Calculated properties

Q: What does r²SCAN give for sulfur trapped by the carbon vacancy in WC (P6̄m2) (S next to 6 W and 8 C)?
A: The shortest S-W distance is 2.30 Å, the shortest S-C distance is 2.85 Å and the distance of S from the nearest ideal C site (a vacated one) is 0.00 Å.

Q: What does r²SCAN give for S at the Σ5 symmetric tilt GB in bcc W with boundary plane (310) and tilt axis [001] (interstitial, 1.26 solute atoms per nm²)?
A: The shortest S-W distance is 2.36 Å, the Bader charge of the S solute is -1.44 e and the expansion normal to the boundary, relative to the clean one is 0.10 Å.